| crystal | symmetry | case | method | remark | result |
|---|---|---|---|---|---|
| CaBe2Ge2 | P4/nmm | neutral Be-on-Ge antisite (4-fold site), 30-atom cell | DFT-PBE | - | DOS near EF (about ±0.4 eV) 0.185 states/eV per atom |
| FeSb2 | #58 | (001) face, 7.8 Å thick | DFT (LDA) | doubtful | specific surface energy 1.4 J/m^2 |
| alpha-LiGaO2 | #166 | (11-20) face, 4.4 Å thick | DFT-PBEsol | - | electron affinity (EA) 3.5 eV |
| HfZrC2 | R-3m | neutral Zr-on-Hf antisite, 28-atom cell, from the pure elements | r2SCAN+SOC | doubtful: it includes the strain energy of another functional's geometry | formation energy 0.2 eV |
| C7Si | #156 | - | hybrid DFT (HSE06) | - | calculated energy band gap 1.9 eV |
| L11 NiCu | #166 | neutral vacancy on the copper sublattice (V(Cu)), 32-atom supercell, Cu-rich conditions | SevenNet-0 (machine-learned potential) | - | formation energy 0.8 eV |
| TaWS3Se | #156 | antimony incorporated on the tantalum sublattice (Sb(Ta)), on 1 of 4 sublattice sites | MACE-MPA-0 (machine-learned potential) | doubtful: it includes the strain energy of another functional's geometry | substitutional energy 4.4 eV |
| zinc-blende GaN | F-43m | (110) surface, 7.9 Å film | PET-OMat-S (machine-learned potential) | - | specific surface energy 1.7 J/m^2 |
| rock-salt ScN | - | (001) face, 13.6 Å thick | DFT-PBE | - | specific surface energy 1.2 J/m^2 |
| ordered Hf0.5Zr0.5Se2 | - | neutral antisite hafnium on the zirconium sublattice (Hf(Zr)) in a sheet, periodic cell with 24 atoms | DFT (r2SCAN) | - | electron affinity (EA) 5.0 eV |
| ZrNiGe2 | #31 | (100) face, 7.9 Å thick | rSCAN | doubtful: it includes the strain energy of another functional's geometry | specific surface energy 1.3 J/m^2 |
| CoNiSe4 | #10 | (110) face, 5.8 Å thick | DFT-PBEsol | - | DOS near EF (about ±0.2 eV) 0.792 states/eV per atom |
| BiSbSTe2 | #160 | - | DFT-PBE | doubtful: it includes the strain energy of another functional's geometry | enthalpy of formation -0.2 eV per atom |
| ReSTe | #119 | neutral rhenium self-interstitial (Re(i)), periodic cell with 24 atoms | DFT-PBEsol | - | maximum atomic displacement in the host lattice 0.789 Å |
| BeTa2 | #140 | neutral antisite beryllium on the tantalum sublattice (Be(Ta)), periodic cell with 24 atoms | DFT-PBEsol | - | mean radial displacement of the defect's first coordination shell (positive outward) 0.002 Å; maximum atomic displacement in the host lattice 0.127 Å |
| ordered Mg0.5Zn0.5Si0.5Ge0.5O3 | #146 | - | DFT (LDA) | - | hole effective mass (harmonic mean over directions) 3.140 m₀ |
| ordered InP0.5Sb0.5 | #156 | (11-20) face, 8.9 Å thick | r2SCAN+rVV10 | - | calculated minimum direct band gap 1.319 eV |
| ordered BaHf0.5Zr0.5O3 | #123 | strontium incorporated on the barium sublattice (Sr(Ba)), on 1 of 6 sublattice sites | DFT-PBEsol | - | substitutional energy 0.3 eV |
| ordered Zn0.25Cd0.75O | #215 | - | DFT-PBE | - | volume per atom 16 Å³/atom |
| BaPbSO5 | #8 | - | DFT (r2SCAN) | - | effective mass of electrons 0.92 m₀ |
| Nb2MoSi6 | #21 | (001) face, 6.5 Å thick | DFT (r2SCAN) | - | WF 3.9 eV |
| ZrCl4 | P2/c | - | HSEsol | - | calculated energy band gap 4.8 eV |
| InAlNSb | #160 | germanium incorporated on the antimony sublattice (Ge(Sb)), on 1 of 7 sublattice sites | DFT (r2SCAN) | - | substitutional energy 0.2 eV |
| HfNb2VC4 | #160 | (11-20) face, 6.3 Å thick | DFT (r2SCAN) | doubtful: it includes the strain energy of another functional's geometry | specific surface energy 3.2 J/m^2 |